Computed values

ordered Mg$_{0.75}$Cd$_{0.25}$Te in P$\bar{4}$3m, Mo replacing Cd, ordered phase of the alloy; DD-RSH-CAM; shortest Mo–Te separation, defect charge +1: 2.71 Å; Mo dopant offset from the lattice site at q = +1: 0.15 Å; shortest Mo–Te separation, defect charge 0: 2.80 Å; Mo dopant offset from the lattice site at q = 0: 0.11 Å